Ru3Ni2Cu (space group P4mm, no. 99) | LDA | density of states within about 0.2 eV of the Fermi level 1.244 states/eV per atom
Ta3N5 (space group Cmcm), +3% uniaxial strain along [100], other dimensions held | HSE06@PBE | calculated band gap 2.36 eV
C4H2N4S4 (space group C2/c, no. 15), at 3 GPa | rVV10 | calculated smallest direct gap 2.835 eV
HNiSe2 (space group Pmn21) | r²SCAN+rVV10 (remark: doubtful: two programs disagree under rev-vdW-DF2) | lattice constant b 7.625 Å
DyCuPb (space group P4_2/mmc, no. 131) | GGA-PBEsol | volume 24.6 Å³/atom
Ba3AsClBr2 (space group P4/mmm, no. 123) | HSE | electron effective mass 0.41 m_e
MgWS4 (space group P2/c, no. 13) | CAM-B3LYP (remark: doubtful) | calculated band gap 2.75 eV
CuAgIrBr6 (space group R3, no. 146), +1.2% biaxial strain in the (0001) plane | optPBE-vdW | density of states within about 0.2 eV of the Fermi level 0.906 states/eV per atom
TaCoIrAl5 (space group P2, no. 3), P2 order | GGA-PBEsol | formation energy -0.36 eV/atom
SrCaFePbO6 (space group F-43m, no. 216) | BEEF-vdW | volume 13.5 Å³/atom
Zr3VGa2C2 (space group P-3m1, no. 164) | r²SCAN | formation energy -0.73 eV/atom
ZrTi5C4 (space group P3m1) | AM05 | density of states within about 0.2 eV of the Fermi level 0.315 states/eV per atom